Computed values

At the r2SCAN+SOC level, I replacing Te (site 3 of 3) in MoZrSeTe3 in P3m1 (1 of 12 replaced) shows an average DOS within approximately ±0.4 eV of the Fermi level of 0.378 states/eV per atom.
According to SCAN+rVV10, PdAg3PtNb in Pm has an average DOS within approximately ±0.4 eV of the Fermi level of 0.595 states/eV per atom.
At the BEEF-vdW level, Ga3Sr4Ge in Pmm2 shows an average DOS within approximately ±0.4 eV of the Fermi level of 0.677 states/eV per atom.
According to r2SCAN, Si replacing Pd in kotulskite (palladium monotelluride) in P63/mmc (1 of 16 replaced) has an average DOS within approximately ±0.4 eV of the Fermi level of 0.526 states/eV per atom.
According to HISS+SOC, SnTaS3Se in P3m1 (remark: doubtful) has an average DOS within approximately ±0.4 eV of the Fermi level of 0.231 states/eV per atom.
At the LDA level, a neutral Sb interstitial in In3As2Sb in P-3m1 (24-atom cell) shows an average DOS within approximately ±0.4 eV of the Fermi level of 0.345 states/eV per atom.
According to OFR2, Ir2Mo in I41/amd has an average DOS within approximately ±0.4 eV of the Fermi level of 0.727 states/eV per atom.
According to HSE06, Au replacing Cu in SnCuCoSc in F-43m (1 of 8 replaced) has an average DOS within approximately ±0.4 eV of the Fermi level of 0.493 states/eV per atom.
At the HSE06 level, a neutral Al antisite on the Ga site in ordered PdGa0.25Al0.75 in R3 (32 atoms per supercell) shows an average DOS within approximately ±0.4 eV of the Fermi level of 0.233 states/eV per atom.
At the LDA level, Al2Ni2TaTiSi2 in Pmm2 shows an average DOS within approximately ±0.4 eV of the Fermi level of 0.673 states/eV per atom.
At the HISS level, Ge substituting for Al in LaYGaAl in F-43m (1 in 16) shows an average DOS within approximately ±0.4 eV of the Fermi level of 0.323 states/eV per atom.
At the r2SCAN level, Ni replacing Ir in Ir3Cr in Pm-3m (doped with 8.33% nickel) shows an average DOS within approximately ±0.4 eV of the Fermi level of 0.715 states/eV per atom, a spin polarisation near the Fermi level of 37.05 %, a total spin moment per cell of 5.927 Bohr magnetons and a highest spin magnetic moment among all atomic sites of 2.404 Bohr magnetons.
At the HSE06 level, AuPd4Ba2Ge3 in P-4m2 shows an average DOS within approximately ±0.4 eV of the Fermi level of 0.412 states/eV per atom.
According to PBEsol, Al replacing Pt in Pd2Pt6B in Fm-3m (1 of 24 replaced) has an average DOS within approximately ±0.4 eV of the Fermi level of 1.074 states/eV per atom.
According to BLYP, Al2In2N3As in Pm has an average DOS within approximately ±0.4 eV of the Fermi level of 0.110 states/eV per atom.
According to HSE06, N substituting for O (site 2 of 6) in MoW2O8 in Amm2 (6.25% N) has an average DOS within approximately ±0.4 eV of the Fermi level of 0.136 states/eV per atom.